TaN(10-10) [P-6m2]/CuScO2(10-10) interface by r2SCAN+rVV10 with HSE06 band edges (remark: this method failed a lab check: a barrier's change between two metals on one substrate) → electron injection barrier 2.67 eV, hole injection barrier 0.982 eV
NiGe(001)/rhombohedral Al2O3(01-12) interface by r2SCAN+rVV10 with HSE06 band edges (remark: this method failed a lab check: a barrier's change between two metals on one substrate) → electron injection barrier 3.72 eV, hole injection barrier 4.47 eV
Cmcm HfTe5(010) on Fm-3m Rb2O(111) by r2SCAN+rVV10 with HSE06 band edges (remark: this method failed a lab check: a barrier's change between two metals on one substrate) → electron injection barrier 2.02 eV, hole injection barrier 0.731 eV
CuSe2(101)/RbCl(110) interface by r2SCAN+rVV10 with HSE06 band edges (remark: this method failed a lab check: a barrier's change between two metals on one substrate) → electron injection barrier 4.14 eV, hole injection barrier 2.15 eV
Gd/ZnSe(110) interface by r2SCAN with HSE06 band edges (remark: this method failed a lab check: a barrier's change between two contacts on one III–V crystal; this method failed a lab check: a barrier's change between two nitrides or other such compounds on Si or Ge; 4f levels left out) → electron injection barrier 0.372 eV, hole injection barrier 1.92 eV
Im-3m Nb(110) on I41/amd HfSiO4(110) by r2SCAN+rVV10 with HSE06 band edges (remark: this method failed a lab check: a barrier's change between two metals on one substrate) → electron injection barrier 1.95 eV, hole injection barrier 5.34 eV
TaN(11-20) [P-62m]/Ba3In2O6(001) interface by r2SCAN+rVV10 with HSE06 band edges (remark: this method failed a lab check: a barrier's change between two metals on one substrate) → electron injection barrier -0.250 eV, hole injection barrier 2.37 eV
Re/AlGaAs2(110) interface by r2SCAN with HSE06 band edges (remark: this method failed a lab check: a barrier's change between two contacts on one III–V crystal; this method failed a lab check: a barrier's change between two nitrides or other such compounds on Si or Ge) → electron injection barrier 0.606 eV, hole injection barrier 1.13 eV